We ran DFT (r2SCAN) on the Zr-Cd-In compound Zr5CdIn3 in P6_3/mcm and found that its magnetic moment per atom is 0.0 μB per atom.
When TlBrF in Pm is calculated with DFT (r2SCAN), the magnetic moment per atom is 0.0 μB per atom.